Calculated properties

sixfold-coordinated site on the α-AlF3 (01-12) surface, reaction Al* + 3 F* + HI(g) → Al vacancy + AlF2I(g) + HF(g) at a top Al atom (originally bonded to 6 F), 1.92 nm² cell by rev-vdW-DF2//r2SCAN+rVV10 (remark: r2SCAN+rVV10 missed its lab check on which materials etch) => energy change of the overall reaction per etched atom 5.16 eV